According to transition-state theory on r²SCAN+rVV10 (no better than guessing on published processes), the initial uptake of HfI4 after the inhibitor (dimethylamino)trimethylsilane (100 Pa; a layer with a one-molecule gap in each cell wherever it stays) on bare Cu(111) vs. a-SiO₂ (4.1 OH/nm²) (precursor at 10 Pa) (remark: this method missed its lab check on sticking probabilities; first steps on ideal surfaces, not a film's selectivity; one patch of a glass that a learned potential made; the reference surface relaxed to a lower form; the slab has a lower form; this approach missed its lab check on selectivity; uptake on Cu(111) may be too high; uptake on SiO2 may be too high) has a decadic logarithm of the uptake rate ratio r(Cu(111))/r(SiO₂) at 150 °C of 4.3 and a decadic logarithm of the uptake rate ratio r(Cu(111))/r(SiO₂) at 250 °C of 4.5.